Calculations on SrZn<sub>2</sub>F<sub>6</sub> (space group C2/m) with DFT (r2SCAN) yield a CBM effective mass of 0.56 m₀.

Calculations on Sm(HSeO<sub>3</sub>)(SeO<sub>3</sub>)·2H<sub>2</sub>O (space group P2<sub>1</sub>2<sub>1</sub>2<sub>1</sub>) with r2SCAN+rVV10 yield a CBM effective mass of 3.60 m₀.

With r2SCAN+rVV10, we obtain for PdS2Cl6 (space group P-1) a CBM effective mass of 1.90 m₀.

With DFT (r2SCAN), we obtain for KCa<sub>2</sub>(HPO<sub>4</sub>)(H<sub>2</sub>PO<sub>4</sub>)<sub>3</sub>·2H<sub>2</sub>O (space group P1) a CBM effective mass of 0.55 m₀.

Calculations on Ba<sub>6</sub>As<sub>2</sub>PN (space group P2<sub>1</sub>/c) with r2SCAN+rVV10 yield a CBM effective mass of 0.33 m₀.

With r2SCAN+rVV10, we obtain for FrRbCu2Te2 (space group Cm) a CBM effective mass of 0.28 m₀.

With DFT (r2SCAN), we obtain for ScP<sub>3</sub>O<sub>9</sub> (scandium metaphosphate) (space group Cc) a CBM effective mass of 7.90 m₀.

With r2SCAN+rVV10, we obtain for C14H17BrCl2N2S (space group P-1) a CBM effective mass of 5.70 m₀.

Calculations on BOF (boron fluoride oxide) (space group Cm) with r2SCAN+rVV10 yield a CBM effective mass of 1.50 m₀.

With DFT (r2SCAN), we obtain for Ba6AmCl2F12 (space group P-6) a CBM effective mass of 0.62 m₀.

With DFT (r2SCAN), we obtain for Sr<sub>5</sub>ZnGa<sub>6</sub>S<sub>15</sub> (space group Ama2) a CBM effective mass of 0.39 m₀.

With r2SCAN+rVV10, we obtain for SnSeS (space group P6<sub>3</sub>mc) a CBM effective mass of 0.35 m₀.

With r2SCAN+U, we obtain for BaLuFe₄O₇ (space group No. 4) a CBM effective mass of 19.00 m₀.

With DFT (r2SCAN), we obtain for RbK₂PtO₂ (space group No. 58) a CBM effective mass of 12.00 m₀.

With r2SCAN+U+rVV10, we obtain for MoS2Br12 (space group C2/m) a CBM effective mass of 33.00 m₀.

Calculations on CdAl<sub>4</sub>S<sub>7</sub> (space group Pmn2<sub>1</sub>) with r2SCAN+rVV10 yield a CBM effective mass of 0.47 m₀.

Calculations on Fr<sub>2</sub>CuMnCl<sub>6</sub> (space group I4/mmm) with r2SCAN+U+rVV10 yield a CBM effective mass of 1.00 m₀.

Calculations on Mg<sub>2</sub>MnN<sub>2</sub> (space group C2/m) with DFT (r2SCAN) yield a CBM effective mass of 1.50 m₀.

With DFT (r2SCAN), we obtain for LiTlNpS<sub>3</sub> (space group Cmcm) a CBM effective mass of 3.40 m₀.

Calculations on LiCrO2 (space group Fd-3m) with r2SCAN+U yield a CBM effective mass of 7.20 m₀.

Calculations on Cs2Cu(SeO4)2 (space group P-1) with DFT (r2SCAN) yield a CBM effective mass of 49.00 m₀.

Calculations on SrAlF<sub>5</sub> (strontium pentafluoroaluminate) (space group C2/c) with DFT (r2SCAN) yield a CBM effective mass of 0.57 m₀.

Calculations on C<sub>23</sub>H<sub>38</sub>N<sub>2</sub>O (space group C2) with r2SCAN+rVV10 yield a CBM effective mass of 1.40 m₀.

With r2SCAN+U, we obtain for RbBe2MoF8 (space group R-3) a CBM effective mass of 45.00 m₀.

With DFT (r2SCAN), we obtain for Al<sub>2</sub>CO (aluminium monoxycarbide) (space group Pna2<sub>1</sub>) a CBM effective mass of 0.30 m₀.

Calculations on CaTiWO<sub>6</sub> (space group P-31c) with DFT (r2SCAN) yield a CBM effective mass of 13.00 m₀.

Calculations on Na<sub>2</sub>CuP (space group Cmcm) with DFT (r2SCAN) yield a CBM effective mass of 0.28 m₀.

With r2SCAN+rVV10, we obtain for ordered Mg<sub>0.5</sub>Hg<sub>0.5</sub>Se (space group Pmn2<sub>1</sub>) a CBM effective mass of 0.13 m₀.

Calculations on PdC<sub>6</sub>N<sub>2</sub>H<sub>18</sub>Cl<sub>2</sub> (space group C2/m) with r2SCAN+rVV10 yield a CBM effective mass of 1.10 m₀.

Calculations on Rb<sub>2</sub>PH (space group Pnma) with r2SCAN+rVV10 yield a CBM effective mass of 0.33 m₀.

With r2SCAN+rVV10, we obtain for K2PdBr4F2 (space group C2/m) a CBM effective mass of 0.73 m₀.

Calculations on MgCd<sub>2</sub>As<sub>2</sub> (space group P-3m1) with DFT (r2SCAN) yield a CBM effective mass of 0.17 m₀.